Computed values

Cu2Co3Pt (space group Cmmm) / DFT (LDA) / density of states within about 0.2 eV of the Fermi level: 1.295 states/eV per atom / spin polarisation near the Fermi level: -69.13 % / largest spin moment on one atom: 1.570 μB
Ag₆O₂ClI (space group P4/mmm) / DFT-r2SCAN (remark: doubtful) / density of states within about 0.2 eV of the Fermi level: 0.045 states/eV per atom